With ωB97X-D3(BJ), we obtain for gaseous OF2 (name: oxygen difluoride) a Hirshfeld charge on the O atom of 0.07 e and a Hirshfeld charge on each F atom of -0.03 e.